| Crystal | Symmetry | Case | Theory | Result |
|---|---|---|---|---|
| NaCl-type CsF | - | +3% biaxial strain in (001), no Poisson relaxation | DFT (PBE) | E_strained − E_unstrained 5.869 meV atom⁻¹; direction-averaged in-plane stress σip (positive for tension) 1.221 GPa |
| Ge7C | C2/m | +2.25% biaxial strain in the (001) plane, other dimensions held | PET-OMAD-S (machine-learned potential) | E_strained − E_unstrained 11.17 meV atom⁻¹; direction-averaged in-plane stress σip (positive for tension) 3.862 GPa |
| BAs | P63/mmc | -1% biaxial strain in the (0001) plane | rev-vdW-DF2 | E_strained − E_unstrained 5.178 meV atom⁻¹; direction-averaged in-plane stress σip (positive for tension) -4.626 GPa |
| NaCl-type AgCl | - | (001) biaxial strain, ε = -1% | PET-OMat-S (machine-learned potential) | E_strained − E_unstrained 0.582 meV atom⁻¹; direction-averaged in-plane stress σip (positive for tension) -0.431 GPa |
| 3C-SiC | - | uniaxial [001] strain of +2.4% | MACE-MPA-0 (machine-learned potential) | E_strained − E_unstrained 4.656 meV atom⁻¹; longitudinal stress in uniaxial tension (+) or compression (−) 6.008 GPa |
| orthorhombic ordered Cd0.8Hg0.2Se0.4Te0.6 | No. 44 | +1% biaxial strain in (100), no Poisson relaxation | r2SCAN meta-GGA | E_strained − E_unstrained 1.942 meV atom⁻¹; direction-averaged in-plane stress σip (positive for tension) 0.957 GPa |
| trigonal HfZr2CN2 | No. 156 | +2.4% strain along the [0001] axis, no transverse cell relaxation | PET-OMAD-S (machine-learned potential) | E_strained − E_unstrained 7.860 meV atom⁻¹; longitudinal stress in uniaxial tension (+) or compression (−) 8.791 GPa |
| GaAl3O6 | R3 | -1% uniaxial strain along [11-20] | DFT (PBEsol) | E_strained − E_unstrained 1.088 meV atom⁻¹; longitudinal stress in uniaxial tension (+) or compression (−) -3.679 GPa |